Simulation summary

| formula | case | functional | remark | result |
|---|---|---|---|---|
| Si₀.₅Ge₀.₅(100) with OH and H coadsorbed at the Si and Ge sites, respectively, of every dimer, on alternate sides of the row | C atom (in C5H8O2; bonded to 3 H and C; one of 2 alike) of reacted acetylacetone (enol) (inserted into a surface Ge-Si bond), adsorbate coverage of 0.82 per nm² | r2SCAN ΔSCF on r2SCAN+rVV10 geometries | not checked against measurements; one random arrangement of the alloy; other products may be lower | core-level C 1s binding-energy shift (relative to C bonded to 3 H and C in gaseous Hacac, a mean over 2 such atoms) -2.19 eV; initial-state part of the C 1s shift (relative to C bonded to 3 H and C in gaseous Hacac, a mean over 2 such atoms) -0.30 eV; final-state (screening) part of the C 1s shift (relative to C bonded to 3 H and C in gaseous Hacac, a mean over 2 such atoms) -1.89 eV |
| amorphous SiO₂ (OSiMe3: 2.1 nm⁻², OH: 2.1 nm⁻²) | C atom (in C4H13HfO4; bonded to 3 H and O; C-O 1.40 Å; one of 3 alike) of reacted Hf(OMe)4 (turned into C4H13HfO4 (with H from the slab, on O)), adsorbate coverage of 0.69 per nm² | r2SCAN ΔSCF on r2SCAN+rVV10 geometries | not checked against measurements; one small patch, and a learned potential made the glass; the surface is metastable, as it has a lower form; other products may be lower | core-level C 1s binding-energy shift (relative to C bonded to 3 H and O in gaseous Hf(OMe)4) -1.34 eV; initial-state part of the C 1s shift (relative to C bonded to 3 H and O in gaseous Hf(OMe)4) -0.34 eV; final-state (screening) part of the C 1s shift (relative to C bonded to 3 H and O in gaseous Hf(OMe)4) -1.00 eV |
| adsorbate-free Pd(111) | C atom (bonded to 3 C, and to Pd of the surface) of intact adsorbed Ru(EtCp)2, adsorbate coverage of 0.95 per nm² | r2SCAN ΔSCF on r2SCAN+rVV10 geometries | not checked against measurements; partly dissociated, with a bond stretched by over 18% | core-level C 1s binding-energy shift (relative to C bonded to 3 C and Ru in gaseous Ru(EtCp)2, after adding the adsorbate-free surface's work function) -0.67 eV; initial-state part of the C 1s shift (relative to C bonded to 3 C and Ru in gaseous Ru(EtCp)2, after adding the adsorbate-free surface's work function) 1.98 eV; final-state (screening) part of the C 1s shift (relative to C bonded to 3 C and Ru in gaseous Ru(EtCp)2, after adding the adsorbate-free surface's work function) -2.65 eV |
| bare NiAl (110) substrate | C atom (bonded to H and 2 C; one of 4 alike) of adsorbed MgCp2 (with a ligand detached from its metal), adsorbate coverage of 1.08 per nm² | r2SCAN ΔSCF on r2SCAN+rVV10 geometries | not checked against measurements; partly dissociated, with a bond stretched by over 18% | core-level C 1s binding-energy shift (relative to C bonded to H, 2 C and Mg in gaseous MgCp2, after adding the adsorbate-free surface's work function) -1.26 eV; initial-state part of the C 1s shift (relative to C bonded to H, 2 C and Mg in gaseous MgCp2, after adding the adsorbate-free surface's work function) 1.39 eV; final-state (screening) part of the C 1s shift (relative to C bonded to H, 2 C and Mg in gaseous MgCp2, after adding the adsorbate-free surface's work function) -2.65 eV |
| (0001) face of beta-Si₃N₄ bearing 6.0 NH₂ and 6.0 NH species per square nanometre | C atom (in C8H11O2Si; bonded to H and 2 C; one of 5 alike) of the adsorbed product of the step N-H* + SiPh(OMe)3 → N-SiPh(OMe)2* + MeOH, adsorbate coverage of 0.67 per nm² | HSE06 ΔSCF on r2SCAN+rVV10 geometries | not checked against measurements; the product may have lower forms | core-level C 1s binding-energy shift (relative to C bonded to H and 2 C in gaseous SiPh(OMe)3, a mean over 2 such atoms) -1.11 eV |
| SiO₂ on polar 4H-SiC surfaces | C atom (bonded to 1 C at 1.58 Å and 3 Si at 1.91 to 1.95 Å; 1.7 Å from the defect's centre; 3.2 Å into the 4H-SiC from the interface at the C face (000-1) of 4H-SiC) at a Si vacancy (charge +1; spin moment 1 μB; 3.8 Å into the 4H-SiC from the interface at the C face (000-1) of 4H-SiC) in a stack | PBEsol ΔSCF on HSE06 geometries | atoms' shifts narrowly missed their lab check; one small model of the interface; the mean of any spin-split line; atoms move off their sites | core-level C 1s binding-energy shift (relative to the same atom without the defect) 1.05 eV |
| clean (1̄11)-oriented monoclinic ZrO₂ surface | C atom (in C9H21O3Ti; bonded to H, O and 2 C; one of 3 alike) of reacted Ti(OiPr)4 (split into C9H21O3Ti (on O and Zr) and C3H7O (on Zr)), adsorbate coverage of 0.56 per nm² | PBEsol ΔSCF on r2SCAN+rVV10 geometries | not checked against measurements; other products may be lower | core-level C 1s binding-energy shift (relative to C bonded to H, O and 2 C in gaseous Ti(OiPr)4) -0.22 eV |
| adsorbate-free Ta(110) | C atom (bonded to H, 2 C and O) of intact adsorbed iPrOH, adsorbate coverage of 0.81 per nm² | PBEsol ΔSCF on r2SCAN+rVV10 geometries | not checked against measurements; at best metastable, as a reacted form is lower | core-level C 1s binding-energy shift (relative to C bonded to H, O and 2 C in gaseous iPrOH, after adding the adsorbate-free surface's work function) -0.82 eV |
| fluorinated m-HfO₂(1̄11) at a coverage of 18.3 F atoms nm⁻² | C atom (bonded to O and Co; C-O 1.14 Å, C-Co 1.80 Å; one of 5 alike) of intact adsorbed dicobalt hexacarbonyl tert-butylacetylene, adsorbate coverage of 0.76 per nm² | r2SCAN ΔSCF on r2SCAN+rVV10 geometries | not checked against measurements; the surface is metastable, as it has a lower form; a bond of the surface opens; less sure, as electrons probably drifted into a level that the hole pulls down | core-level C 1s binding-energy shift (relative to C bonded to O and Co in gaseous CCTBA, a mean over 5 such atoms) -0.04 eV; final-state (screening) part of the C 1s shift (relative to C bonded to O and Co in gaseous CCTBA, a mean over 5 such atoms) -0.74 eV |
| bare zinc-blende ZnS(110) | C atom (bonded to 3 H and Si; one of 3 alike) of intact adsorbed SiMe3Cl, adsorbate coverage of 0.82 per nm² | PBEsol ΔSCF on r2SCAN+rVV10 geometries | not checked against measurements | core-level C 1s binding-energy shift (relative to C bonded to 3 H and Si in gaseous SiMe3Cl) -0.09 eV |
| bare AlN(10-10) | C atom (in C9H24HfN3; bonded to 3 H and C; one of 3 alike) of reacted Hf(NEtMe)4 (split into C9H24HfN3 (on Al and N) and C3H8N (on Al)), coverage 0.59 per nm² | PBEsol ΔSCF on r2SCAN+rVV10 geometries | not checked against measurements; other products may be lower | core-level C 1s binding-energy shift (relative to C bonded to 3 H and C in gaseous Hf(NEtMe)4) 0.01 eV |
| bare TiN(100) | C atom (bonded to O and Co, and to Ti of the surface; one of 2 alike) of intact adsorbed CoCp(CO)2, coverage 0.86 per nm² | r2SCAN ΔSCF on r2SCAN+rVV10 geometries | not checked against measurements; partly dissociated, with a bond stretched by over 18% | core-level C 1s binding-energy shift (relative to C bonded to O and Co in gaseous CoCp(CO)2, after adding the adsorbate-free surface's work function) -4.11 eV; initial-state part of the C 1s shift (relative to C bonded to O and Co in gaseous CoCp(CO)2, after adding the adsorbate-free surface's work function) -1.30 eV; final-state (screening) part of the C 1s shift (relative to C bonded to O and Co in gaseous CoCp(CO)2, after adding the adsorbate-free surface's work function) -2.81 eV |
| adsorbate-free Pt(111) | C atom (bonded to 3 H and O) of intact adsorbed MeOH, adsorbate coverage of 0.94 per nm² | RPBE ΔSCF on r2SCAN+rVV10 geometries | not checked against measurements | core-level C 1s binding-energy shift (relative to C bonded to 3 H and O in gaseous MeOH, after adding the adsorbate-free surface's work function) -1.17 eV |
| a-Al₂O₃ with OH coverage of 7.2 nm⁻² | C atom (bonded to 2 H and 2 C; C-C 1.53 to 1.54 Å) of intact adsorbed BuPO3H2, adsorbate coverage of 0.45 per nm² | r2SCAN ΔSCF on r2SCAN+rVV10 geometries | not checked against measurements; one small patch, and a learned potential made the glass; the surface is metastable, as it has a lower form | core-level C 1s binding-energy shift (relative to C bonded to 2 H and 2 C in gaseous BuPO3H2, 1.52 and 1.53 Å from its heavy neighbours) -0.22 eV; initial-state part of the C 1s shift (relative to C bonded to 2 H and 2 C in gaseous BuPO3H2, 1.52 and 1.53 Å from its heavy neighbours) 0.49 eV; final-state (screening) part of the C 1s shift (relative to C bonded to 2 H and 2 C in gaseous BuPO3H2, 1.52 and 1.53 Å from its heavy neighbours) -0.71 eV |
| monoclinic gallium sesquioxide | Ti–C defect pair (TiGa–CO), charge -1, on the O site with 4 Ga at 1.87 to 2.07 Å and the Ga site with 6 O at 1.94 to 2.07 Å, atom: C with 3 Ga at 1.88 to 2.00 Å and 1 Ti at 1.93 Å, part of the defect | r2SCAN ΔSCF | such values missed their lab check; less sure, as charge may have moved towards the hole | core-level C 1s binding-energy shift (relative to interstitial C at charge +4) -11.42 eV; final-state (screening) part of the C 1s shift (relative to interstitial C at charge +4) -1.24 eV |
| bare Si(111) reconstructed 2×2 with adatoms and rest atoms | C atom (in CH3; bonded to 3 H, and to Si of the surface) of reacted AlMe3 (split into C2H6Al (on Si) and CH3 (on Si)), adsorbate coverage of 0.65 per nm² | r2SCAN ΔSCF on r2SCAN+rVV10 geometries | not checked against measurements; the real surface's full reconstruction is left out; other products may be lower | core-level C 1s binding-energy shift (relative to C bonded to 3 H and Al in gaseous AlMe3) -0.89 eV; initial-state part of the C 1s shift (relative to C bonded to 3 H and Al in gaseous AlMe3) 1.14 eV; final-state (screening) part of the C 1s shift (relative to C bonded to 3 H and Al in gaseous AlMe3) -2.03 eV |
| bare C54-TiSi2(001) | C atom (bonded to 2 C and 2 Co) of intact adsorbed dicobalt hexacarbonyl tert-butylacetylene, coverage 0.64 per nm² | RPBE ΔSCF on r2SCAN+rVV10 geometries | not checked against measurements; the thin slab distorts; the surface is metastable, as it has a lower form; partly dissociated, with a bond stretched by over 18% | core-level C 1s binding-energy shift (relative to C bonded to 2 C and 2 Co in gaseous CCTBA, after adding the adsorbate-free surface's work function) -2.92 eV |
| bare NiSi(010), in the setting Pnma, whose b is the shortest axis | C atom (bonded to 3 H and Al) of intact adsorbed AlMeCl2, coverage 0.89 per nm² | RPBE ΔSCF on r2SCAN+rVV10 geometries | not checked against measurements; the thin slab distorts; the surface is metastable, as it has a lower form; at best metastable, as a reacted form is lower; a charge-transfer final state, so the main line may lie higher | core-level C 1s binding-energy shift (relative to C bonded to 3 H and Al in gaseous AlMeCl2, after adding the adsorbate-free surface's work function) -2.17 eV |
| TiO₂(001) (anatase, hydroxylated, terminal OH at 4.7 nm⁻²) | C atom (in C6H16N, which has no bond to the surface; bonded to 3 H and C; one of 3 alike) of reacted NEt3 (turned into C6H16N (with H from the slab, with no bond to the surface)), adsorbate coverage of 0.78 per nm² | HSE06 ΔSCF on r2SCAN+rVV10 geometries | not checked against measurements; the real surface's full reconstruction is left out; other products may be lower | core-level C 1s binding-energy shift (relative to C bonded to 3 H and C in gaseous NEt3) 0.92 eV |
| clean, distorted cubic TaN(100) surface | C atom (bonded to H and 2 C, and to Ta of the surface; C-C 1.44 to 1.52 Å, C-surface Ta 2.37 Å; one of 4 alike) of intact adsorbed aniline, adsorbate coverage of 0.65 per nm² | PBEsol ΔSCF on r2SCAN+rVV10 geometries | not checked against measurements; the thin slab distorts; the surface is metastable, as it has a lower form; the slab is probably too thin, so it may be 0.4 eV off | core-level C 1s binding-energy shift (relative to C bonded to H and 2 C in gaseous aniline, a mean over 4 such atoms, after adding the adsorbate-free surface's work function) -2.12 eV |
| Mo(110) surface with a 1/2 ML (2×1) oxygen overlayer in threefold sites | C atom (in C12H10Co2O6; bonded to O and Co; one of 5 alike) of reacted dicobalt hexacarbonyl tert-butylacetylene (rearranged), adsorbate coverage of 0.55 per nm² | RPBE ΔSCF on r2SCAN+rVV10 geometries | not checked against measurements; other products may be lower | core-level C 1s binding-energy shift (relative to C bonded to O and Co in gaseous CCTBA, a mean over 6 such atoms, after adding the adsorbate-free surface's work function) -1.48 eV |
| Ru(0001)-(1×1)-H with H in all fcc hollows | C atom (in a molecule with no bond to the surface; bonded to 2 H, C and Al; one of 3 alike) of intact adsorbed AlEt3, adsorbate coverage of 0.99 per nm² | r2SCAN ΔSCF on r2SCAN+rVV10 geometries | not checked against measurements | core-level C 1s binding-energy shift (relative to C bonded to 2 H, C and Al in gaseous AlEt3, after adding the adsorbate-free surface's work function) -1.57 eV; initial-state part of the C 1s shift (relative to C bonded to 2 H, C and Al in gaseous AlEt3, after adding the adsorbate-free surface's work function) 0.00 eV; final-state (screening) part of the C 1s shift (relative to C bonded to 2 H, C and Al in gaseous AlEt3, after adding the adsorbate-free surface's work function) -1.57 eV |
| bare 4H-SiC(112̄0) | C atom (in C5H7O2; bonded to H and 2 C, and to C of the surface) of reacted acetylacetone (enol) (split into C5H7O2 (on C and Si) and H (on C)), adsorbate coverage of 0.93 per nm² | r2SCAN ΔSCF on r2SCAN+rVV10 geometries | not checked against measurements; other products may be lower | core-level C 1s binding-energy shift (relative to C bonded to H and 2 C in gaseous Hacac) -0.39 eV; initial-state part of the C 1s shift (relative to C bonded to H and 2 C in gaseous Hacac) 1.44 eV; final-state (screening) part of the C 1s shift (relative to C bonded to H and 2 C in gaseous Hacac) -1.83 eV |
| bare InP (110) substrate | C atom (in C2H6In; bonded to 3 H and In; C-In 2.17 Å) of the adsorbed product of the step InMe3 → InMe2* + Me*, adsorbate coverage of 0.68 per nm² | HSE06 ΔSCF on r2SCAN+rVV10 geometries | not checked against measurements; the product may have lower forms | core-level C 1s binding-energy shift (relative to C bonded to 3 H and In in gaseous InMe3) -0.59 eV |